Within HSE06 with spin–orbit coupling, electrons in the conduction band of Ba2Ca3Bi4 (P2_1/c) is found to have a S (600 K, doping 1e+18 cm⁻³) of 116 μV K⁻¹, a S (600 K, doping 1e+19 cm⁻³) of -208 μV K⁻¹, a S (600 K, doping 1e+20 cm⁻³) of -241 μV K⁻¹ and a S (600 K, doping 1e+21 cm⁻³) of -105 μV K⁻¹.
Electrons in the conduction band of CdSiAsP (Cc) was studied in r2SCAN with spin–orbit coupling, where its S (600 K, doping 1e+18 cm⁻³) equals -482 μV K⁻¹, its S (600 K, doping 1e+19 cm⁻³) equals -291 μV K⁻¹, its S (600 K, doping 1e+20 cm⁻³) equals -153 μV K⁻¹ and its S (600 K, doping 1e+21 cm⁻³) equals -86 μV K⁻¹.